Calculated properties

Formula	Space group	Functional	Incompressibility [GPa]
churchite-type YPO4·2H2O	-	r2SCAN+rVV10	82
tetragonal Ba4Mg3	I4/mmm	r2SCAN	13
tetragonal Si2V3	P4/mbm	r2SCAN	182
trigonal AgBi2Ni	P-3m1	r2SCAN	76
tetragonal GaNbRhRu	I-4m2	r2SCAN	238
CaRhIr	Imma	r2SCAN	159
tetragonal BaHI	P4/nmm	r2SCAN+rVV10	30
tetragonal InNd2Rh2	P4/mbm	r2SCAN	94
rhombohedral AuBa6NPt2	R3	r2SCAN	29
rhombohedral FeO12P3SrTi	R3c	r2SCAN+U	123
orthorhombic La4Pd3Ru	Pmm2	r2SCAN	69
hexagonal CTa2Zn	P63/mmc	r2SCAN	197
cubic Co4MnTi	F-43m	r2SCAN	174
orthorhombic B4Co2V	Immm	r2SCAN	311
SrScF5	Immm	r2SCAN	68
monoclinic FH3KO4P	P21/c	r2SCAN	20